We ran DFT (r2SCAN) on orthorhombic GeS (space group Pnma) (on the r2SCAN+rVV10 structure) (remark: of the electrons alone, at long wavelengths) and found that its refractive index (RI) is 3.26 and its optical birefringence is 0.127. Experiment gives it a refractive index of 3.267 (at 589 nm).
When sodium bromate (space group P2_13) (r2SCAN-D4 optimized structure) is calculated with DFT (r2SCAN) (remark: of the electrons alone, at long wavelengths), the refractive index (RI) is 1.64 and the optical birefringence is 0.000. Measurements on it find a refractive index of 1.661 (cubic, at 347.15 nm).